At the transition-state theory on r2SCAN+rVV10 level, the reaction O-[C4H12NSi]* + HfCl4 → O-HfCl3* + [C4H12NSi]Cl at a full inhibitor layer of bis(dimethylamino)dimethylsilane (bound by SiMe2(NMe2)2 + H* → SiC4H12N* + C2H7N; 0.7 per nm²) on methylated a-SiO2 slab modeling SiOCH, bearing 2.8 Si-CH3 groups and 1.4 OH groups per nm² (1.45 nm² slab cell, gas phase at 10 Pa) (remark: not checked against measurements; one patch of a glass that a learned potential made; the slab may have a lower form; with estimated vibrations) shows a log10 of the net rate per site in s⁻¹, ignoring competing reactions (150 °C) of -15.9, a log10 of the net rate per site in s⁻¹, ignoring competing reactions (250 °C) of -12.8 and a log10 of the net rate per site in s⁻¹, ignoring competing reactions (350 °C) of -10.7.
At the HSE06 ΔSCF on r2SCAN+rVV10 geometries level, a C atom (bonded to 2 H and 2 C; one of 2 alike) of intact adsorbed tricarbonyl(1,3-cyclohexadiene)ruthenium on hydroxylated m-HfO2(-111) with terminal and bridging OH coverages of 2.3 and 2.3 nm⁻² (adsorbate coverage of 0.76 per nm²) (remark: not checked against measurements) shows a core-level C 1s binding-energy shift (relative to C bonded to 2 H and 2 C in gaseous Ru(chd)(CO)3) of -0.13 eV.
At the HSE06 level, oxygen vacancy containing a single hydrogen atom, amorphous InGaZnO4, 3 K/ps cooling (remark: a learned potential made the glass; not checked against measurements) shows a standard deviation over sites of the reaction energy per H of filling the vacancy from H2 gas (charge 0 when empty and +1 when filled, Fermi level at the conduction band minimum) of 0.38 eV and a standard deviation over sites of the reaction energy per H of filling the vacancy from H2 gas (charge +2 when empty and +1 when filled, Fermi level at the conduction band minimum) of 0.62 eV.
At the B3LYP-D4/C-PCM level, the fourth intermediate in the aqueous cleavage of the Si-N bond of Si(NH2)3-NHSiH3 (a cluster model of silicon nitride) by water (helped by ethylenediamine) (3 further explicit waters, etchant at 1 mol/L, associative path; at this point: adduct) shows a Si-N distance (bond to the leaving group) of 2.009 Å, a Si-O distance (new bond) of 1.663 Å and an angle between the new bond and the bond to the leaving group of 91 degrees.
According to r2SCAN+rVV10, the reaction N-H* + RuO4 → N-RuO3(OH)* on β-phase Si3N4 (0001) facet with areal densities [Si-H] = 6.0 nm⁻² and [NH] = 6.0 nm⁻² (lateral cell area: 1.50 nm²) (remark: this method missed its lab check on barriers) has a transition-state energy (relative to the separated reactants) of 1.15 eV.
According to r2SCAN+rVV10, the reaction Hf* + 4 F* + 2 Sn(acac)2(g) → Hf vacancy + HfF2(acac)2(g) + 2 SnF(acac)(g) at a top Hf atom (originally bonded to 6 F) on amorphous HfF4 (1.39 nm² cell) (remark: this method missed its lab check on which materials etch; one site of one small amorphous model) has an overall reaction energy per atom removed of 1.96 eV.
At the r²SCAN level, amorphous indium zinc oxide (In:Zn = 1:3 in atomic ratio) with interstitial oxygen (at a site where it rests at charge 0 as a peroxide ion, with O bonded to Zn at 1.99 Å, In at 2.20 Å, In at 2.52 Å, and O bonded to Zn at 1.95 Å, In at 2.14 Å, Fermi level at the conduction band minimum, against ½O2) (remark: a learned potential made the glass; not checked against measurements, and a related check on crystals missed; a single hole may be bound too weakly; one site in one model) shows a formation energy (charge -1) of 0.54 eV.
According to LAK on r2SCAN geometries, an O atom (bonded to 2 In and 2 Zn; 3.94 Å from the defect) at interstitial H (charge -1; as H on metal; nearest metals Zn at 1.7 Å, In at 1.9 Å, Zn at 2.5 Å, Ga at 3.0 Å and In at 3.1 Å) in amorphous In-Ga-Zn oxide (In:Ga:Zn = 3:1:1) (remark: such values missed their lab check; a learned potential made the glass; usually not the lowest form at this charge) has a quadrupole coupling C_Q of ¹⁷O of -2.13 MHz.
At the r2SCAN+rVV10//rev-vdW-DF2 level, the reaction of adsorbed H2O with adsorbed O to give 2 adsorbed OH on Mo(111) (remark: the same calculation in rev-vdW-DF2 missed its lab check; a lower minimum lies just before the saddle; the top lies below the separated reactants or products) shows an activation barrier from the separately adsorbed reactants of -0.24 eV.
At the r2SCAN ΔSCF on r2SCAN+rVV10 geometries level, a Cl atom (bonded to Si) of intact adsorbed SiCl4 on clean (0001) surface of ruthenium (adsorbate coverage of 0.99 per nm²) (remark: not checked against measurements; at best metastable, as a reacted form is lower; a charge-transfer final state, so the main line may lie higher) shows a core-level Cl 2p3/2 binding-energy shift (relative to Cl bonded to Si in gaseous SiCl4, after adding the adsorbate-free surface's work function) of -0.85 eV and a final-state (screening) part of the Cl 2p3/2 shift (relative to Cl bonded to Si in gaseous SiCl4, after adding the adsorbate-free surface's work function) of -2.26 eV.
According to ωB97M-V//ωB97X-D3(BJ), the gas-phase dissociative electron attachment e⁻ + Al(OEt)3 → Al(OEt)2⁻ + OEt (remark: not checked against measurements; a structure keeps a stray imaginary mode) has a thermochemical threshold energy at 0 K of 3.30 eV.
According to ωB97M-V/C-PCM//B3LYP-D4, the aqueous cleavage of the Zr-N bond of Zr(OH)3-NHZr(OH)3 (a cluster model of the oxidised surface of a nitride of Zr) by HCl (3 further explicit waters, etchant at 1 mol/L, its parts already together, a path on which the metal first binds the new group) (remark: this method missed its lab check; includes the metal's uptake of water; the metal may hold too few waters; forms with a further bridge, which can be much lower, were left out) has a Gibbs energy of the reactant complex relative to the separated reactants (25 °C) of -220.9 kJ/mol, a Gibbs energy of the first transition state relative to the separated reactants (Zr-Cl forms, 25 °C) of -206.1 kJ/mol, a Gibbs energy of the intermediate relative to the separated reactants (with the bond whole and a new group other than water on the metal, 25 °C) of -256.3 kJ/mol and a Gibbs energy of the product complex relative to the separated reactants (25 °C) of -296.2 kJ/mol.
At the r2SCAN+rVV10 level, the reaction Si3H8(g) → SiH(SiH3)2* + H* (dissociative adsorption) at the two atoms of one dimer (bare Si and bare Si) on otherwise passivated Si(001)-(2×1):Cl surface (periodic cell with a 2.36 nm² cross section) shows a zero-point correction to the activation barrier (from the adsorbed state) of -0.04 eV, a zero-point correction to the transition-state energy (relative to the separated reactants) of 0.00 eV, a zero-point correction to the adsorption energy before reaction of 0.04 eV and a zero-point correction to the reaction energy (from the separated reactants to the product) of 0.07 eV.
At the G0W0 from r2SCAN + r2SCAN relaxation energies level, the point defect Ni_{C} in 4H-silicon carbide (Wyckoff 2a site, 4-fold coordinated by Si, mean neighbour distance 1.89 Å) (remark: less sure for a partly filled d or f shell; the host's gap may be too narrow; not converged with the cell's size; not checked against measurements) shows a transition level above valence band (+2/+1) of 1.60 eV, a transition level above valence band (+1/0) of 2.09 eV and a transition level above valence band (0/-1) of 2.87 eV.
According to r2SCAN+rVV10, a full inhibitor layer of acetic acid (bound by AcOH + OH* → C2H3O2* + H2O) on model native oxide of W: a-WO3, 4.1 OH nm⁻² (1.46 nm² periodic slab, molecular surface concentration 3.4 nm⁻²) (remark: another form might fill its gaps; one patch of a glass that a learned potential made) has a mean length of the O-W bonds to the surface of 1.91 Å, a mean Bader charge of a molecule's largest adsorbed fragment of -0.52 e and a change in the cell's dipole moment from the uninhibited surface (positive if its positive end points outward) of 0.21 e Å.
According to PBEsol, adsorbed F* on the (111) facet of copper in Fm-3m (unreconstructed vicinal (557) surface, close-packed A-type steps (square microfacet), terrace width 12.4 Å, one F per 7.6 Å of step length, F at a mid-terrace fcc hollow site, bound to 3 terrace Cu atoms) has a height above the unrelaxed terrace of 1.40 Å and a shortest F-Cu distance of 2.06 Å.
According to r2SCAN+rVV10, AlN (wurtzite), Mg content 16.7% and Hf content 16.7% of cation sites ((0001) film, εxx = εyy = +2%, single SQS cell (Al32Mg8Hf8N48), single ferroelectric domain) (remark: this method missed its lab check) has a piezoelectric constant d33,f of a clamped film (along its normal) of 17.39 pm/V.
At the PBE0-D3(BJ)//ωB97X-D3(BJ) level, the gas-phase dissociation RhF4 → RhF3 + F (remark: not checked against measurements) shows a bond dissociation energy at 0 K of 2.73 eV.
According to PBEsol on r2SCAN geometries, Y on Hf's site (2.8 Å into the monoclinic HfO2(010) from the electrode's outer plane; nearest its centre are Y at 0.0 Å, O at 2.1 Å and O at 2.2 Å) in a stack of TiN(001)/m-HfO2(010)/TiN(001) stack (remark: atoms' shifts narrowly missed their lab check; one small model of the interface; the stack has a lower, rebuilt form) has an initial-state O 1s binding-energy shift caused by the defect (one atom 2.1 Å from the defect's centre) of -0.48 eV, an initial-state O 1s binding-energy shift caused by the defect (one atom 2.2 Å from the defect's centre) of -0.34 eV, an initial-state O 1s binding-energy shift caused by the defect (one atom 2.3 Å from the defect's centre, the 3rd highest in value of 3 sorts there) of -0.28 eV, an initial-state O 1s binding-energy shift caused by the defect (one atom 2.3 Å from the defect's centre, the 2nd highest in value of 3 sorts there) of -0.08 eV, an initial-state O 1s binding-energy shift caused by the defect (one atom 2.3 Å from the defect's centre, the highest in value of 3 sorts there) of -0.02 eV and an initial-state O 1s binding-energy shift caused by the defect (one atom 2.4 Å from the defect's centre) of -0.31 eV.
At the RPBE//rev-vdW-DF2 level, the reaction Mo(N(CH3)2)3(NH2)* → Mo(HN(CH3)2)(N(CH3)2)2(NH)* on Mo/N-terminated β-Mo2N(001) (remark: this method puts whole depositions too far uphill) shows a reaction energy (each species adsorbed separately) of -0.04 eV.
According to r2SCAN+rVV10, atomic F adsorbed on bare rutile GeO2(110) (coverage 0.93 per nm²) (remark: a self-trapped state could be lower; the gap nearly closes, so it's sensitive to the cell and method) has a shortest bond from adsorbate F to surface Ge of 1.73 Å.
At the PBEsol + Boltzmann transport with a constant relaxation time level, La2Sn5 in Cmmm (r2SCAN structure, axes a < c < b) (remark: the same calculation in r2SCAN missed its lab check on Hall coefficients for a constant mean free path; a component's sign depends on the scattering that is assumed; so anisotropic that a polycrystal's value can lie far from the mean) shows an ordinary weak-field Hall coefficient at 295 K (negative if electron-like) (field along a) of -1.45 ×10⁻¹⁰ m³/C, an ordinary weak-field Hall coefficient at 295 K (negative if electron-like) (field along b) of -1.42 ×10⁻¹⁰ m³/C, an ordinary weak-field Hall coefficient at 295 K (negative if electron-like) (field along c) of 4.23 ×10⁻¹⁰ m³/C and an ordinary weak-field Hall coefficient at 295 K (negative if electron-like) (averaged over directions) of 0.452 ×10⁻¹⁰ m³/C.
At the rev-vdW-DF2//r2SCAN+rVV10 level, adsorbed atomic Cl on AlN(10-10) with all top Al sites NH2-terminated and all top N sites H-terminated (one per site) (1.08 adsorbates per nm²) (remark: not checked against measurements) shows an adsorption energy (negative if bound) of -1.71 eV and an adsorption energy (against half a free Cl2 molecule) of -0.29 eV.
According to ωB97M-V//ωB97X-D3(BJ), the gas-phase dissociative ionization e⁻ + Zn(NCO) → Zn⁺ + NCO + 2 e⁻ (remark: not checked against measurements) has a thermochemical threshold energy at 0 K of 11.31 eV.
At the PBE0-D3(BJ) level, gaseous Y(iPr)3 shows a dipole moment of 1.41 D, a HOMO energy of -5.41 eV, a calculated HOMO-LUMO gap of 4.45 eV, a zero-point energy of 712.9 kJ/mol, a standard entropy at 298 K of 544 J/(mol K) and a harmonic wavenumber of the strongest infrared band of 2981 cm-1.
At the r2SCAN ΔSCF level, an O atom (bonded to 3 Zr at 2.06 to 2.11 Å; 4.2 Å into the amorphous ZrO2 from the electrode's outer plane) in a stack of amorphous ZrO2 between TiN(001) electrodes (remark: atoms' shifts narrowly missed their lab check; one small model of the interface; the stack has a lower, rebuilt form; the oxide's binding energies are probably too high) shows a core-level O 1s binding energy (from the Fermi level, calibrated to one measured line) of 531.17 eV.
At the r²SCAN level, 0.463 at.% Ga-substituted Ge (Fd-3m, impurity density 2.0×10²⁰ cm⁻³) (periodically repeated neutral dopants, lattice constants fixed at the undoped r2SCAN values, no SOC, L-point conduction band edge) (remark: not checked against measurements) shows a dopant scattering potential for holes (rms matrix element times cell volume, between states 0.37 Å⁻¹ apart and 0.16 eV from the band edge) of 68 eV Å³.
According to HSE06-D3//r2SCAN+rVV10, WCl5 adsorbed on hydroxylated α-Al2O3(0001), with 15.3 bridging OH per nm² (coverage 0.73 per nm², reacted: WOHCl5 (with OH from the surface, unbound)) (remark: not checked against measurements; other products may be lower) has a reactive adsorption energy from the gas (negative if exothermic) of -1.78 eV.
At the r2SCAN+rVV10 level, the reaction H2O(g) → O(surface) + H2(g) on O-covered Pt(111) at a coverage of 22.5 O atoms/nm², starting from the clean surface (lateral cell area of 0.80 nm²) (remark: this method missed its lab check; a rebuilt layer, which a real surface needn't reach; r2SCAN+rVV10's magnetism here may be an artefact) shows a mean reaction energy (from zero up to this coverage) of 1.63 eV.
According to RPBE//rev-vdW-DF2, the dissociation of adsorbed RhH(PF3) into adsorbed Rh(PF3) and H on Rh(111) (remark: a ligand is bound by another atom than usual; the top lies below the separated reactants or products) has an activation barrier from the adsorbed reactant of -0.02 eV.
At the ωB97M-V/C-PCM//B3LYP-D4 level, the aqueous-phase oxidation of Ge(SiH3)2(OH)-SiH3 (a model cluster for SiGe) with H2O2 at the Ge-Si bond (3 more waters included explicitly, 1 mol dm⁻³ etchant, oxidation proceeds stepwise) (remark: this method missed its lab check; ωB97M-V's barriers for Ge and SiGe are far above those from measured etch rates) shows a Gibbs energy barrier at 25 °C (largest rise from the reactants or any minimum reached first) of 104.8 kJ/mol and a log10 of the Eyring rate per bond in s⁻¹ (25 °C, 1 mol/L of etchant) of -5.6.
At the r²SCAN level, an O atom (bonded to 1 Ga and 3 Zn; 2.95 Å from the defect) at interstitial H (charge +1; as a hydroxyl; nearest metals Zn at 2.4 Å, In at 2.5 Å, In at 2.7 Å, Ga at 3.0 Å and In at 3.0 Å) in amorphous In-Ga-Zn oxide (In:Ga:Zn = 3:1:2) (remark: such values missed their lab check; a learned potential made the glass) shows a quadrupole coupling C_Q of ¹⁷O of -0.59 MHz and a field-gradient asymmetry η of 0.89.